Computed values

| Compound | System | Method | Remark | Fluorine-silicon distance in the transition-state geometry, for the bond that forms [angstrom] | Niobium-oxygen distance in the transition-state geometry, for the bond that forms [angstrom] | Niobium-fluorine distance in the transition-state geometry, for the bond that breaks [angstrom] | Lower limit of the imaginary vibrational frequency at the transition state [cm⁻¹] |
|---|---|---|---|---|---|---|---|
| amorphous SiO2 at a free-OH density of 1.4 nm⁻² | ligand transfer O* + NbF5 → O-NbF4* + F*, which hands F to a top Si atom (originally bonded to 4 O), 1.45 nm² cell | r²SCAN+rVV10 | one patch of a glass that a learned potential made; the site is in a strained three-membered ring; the surface is metastable, as it has a lower form | 1.69 | 2.19 | 2.47 | 85 |